{"compound": "GeSi2N4", "space_group": "P21/m", "method": "GFN1-xTB (tight binding)", "electron band mass [m_0]": 0.98}